DFT results

| formula | space group | system | method | remark | minimum stable charge state [e] |
|---|---|---|---|---|---|
| zincblende AlSb | - | Nb on the Al site (NbAl) | HSE06 | a charge may not be stable; a further charge may be stable | -2 |
| Al5Y3O12 garnet | - | Cu on the Al site (CuAl), at the 16a Wyckoff position with 6 O nearest neighbours, average distance 1.92 Å | DD-RSH-CAM | this method missed its lab check | -2 |
| orthorhombic Si2CN4 | Aea2 | Pd on the Si site (PdSi) | DD-RSH-CAM | a charge may not be stable; the carriers may be the host's own | -4 |
| tetragonal ordered Mg0.5Zn0.5Se | P-4m2 | Sb on the Mg site (SbMg), alloy with an ordered atomic arrangement | HSE06 | - | -1 |